Calculated properties

hafnium titanium sulfide (Hf3TiS8) in P2/m, monoclinic; r2SCAN+D3(BJ) (remark: doubtful); electron effective mass 0.79 m0
Al6SbP2As3 in P31m; PBE+D3(BJ); electron effective mass 0.31 m0
HfTiGeSiO8 in Pm, monoclinic; GGA-PBEsol; electron effective mass 0.95 m0
GeBi2Te4 in R3m, rhombohedral; r²SCAN (remark: doubtful); electron effective mass 0.13 m0
scandium indium aluminum nitride (ScIn4AlN6) in Pm, monoclinic; GGA-PBEsol; electron effective mass 0.13 m0
scandium indium aluminum nitride (ScIn2Al3N6) in Cm, monoclinic; PW91; electron effective mass 0.24 m0
HfSSe in P3m1, sheet, 5 layers; GGA-PBE; electron effective mass 0.40 m0
Ge2SnSi3N8 in C2, monoclinic; GGA-PBEsol; electron effective mass 0.31 m0
hafnium zirconium sulfide (Hf2Zr3S10) in C2/m, monoclinic; vdW-DF-cx (remark: doubtful: differences from other cells or methods may come from unequal k-meshes, smearings or other settings); electron effective mass 0.62 m0
barium lead titanium oxide (BaPb2Ti3O9) in P3m1, trigonal; revPBE; electron effective mass 1.85 m0
Hf4SeS7 in P3m1, trigonal; PBE+D3(BJ); electron effective mass 0.51 m0
calcium magnesium tungsten oxide (CaMg5W2O12) in P-1, triclinic; GGA-PBEsol (remark: doubtful); electron effective mass 1.69 m0
Cs2Au2I3Br3 in Fmm2, orthorhombic; PBE+D3(BJ); electron effective mass 0.21 m0
zinc aluminum chromium sulfide (Zn2Al3CrS8) in R-3m, rhombohedral; GGA-PBE (remark: doubtful); electron effective mass 0.47 m0
Mg2Zn2Cd2SSe5 in P3m1, trigonal; GGA-PBE; electron effective mass 0.13 m0
BiSb3Se3Te3 in Cm, monoclinic; r²SCAN (remark: doubtful: the gap is so narrow that the bands may be inverted); electron effective mass 0.17 m0